Calculated properties

- ScZrRuGa (P4mm): HSE06 hybrid DFT density of states N(E) averaged over approximately EF ± 0.4 eV 0.227 states/eV per atom
- TiMoSiC3 (P3m1), neutral C-on-Mo antisite (site 1 of 2), 48-atom cell: DFT (PBEsol) density of states N(E) averaged over approximately EF ± 0.4 eV 0.233 states/eV per atom
- WMoCuAl9 (P312): SOGGA11 density of states N(E) averaged over approximately EF ± 0.4 eV 0.469 states/eV per atom
- Y4O3 (Fmmm): DFT (PBEsol) (remark: doubtful: it relaxed to a cell whose proportions differ from the given one's by over 8%) density of states N(E) averaged over approximately EF ± 0.4 eV 0.582 states/eV per atom